PBEsol predicts that Rh<sub>2</sub>Mg<sub>5</sub>(11-20) surface (#194) has a work function Φ of 3.84 eV. LDA predicts that GaIrTi<sub>6</sub>(210) surface (#200) has a work function Φ of 4.16 eV. r2SCAN+rVV10 gives BiHg<sub>8</sub>(1-21) surface (#2) a work function Φ of 4.27 eV. r2SCAN gives Sn<sub>5</sub>Se<sub>7</sub>(20-1) surface (#12) a work function Φ of 4.53 eV. r2SCAN gives the (013) surface of LaMg2Ga4 (Immm) a work function Φ of 3.72 eV. r2SCAN gives In<sub>2</sub>Sc(010) surface (#65) a work function Φ of 3.86 eV. r2SCAN gives Ru<sub>2</sub>O<sub>5</sub>(310) surface (#15) a work function Φ of 6.17 eV. r2SCAN gives BeFe<sub>2</sub>(211) surface (#140) a work function Φ of 4.56 eV.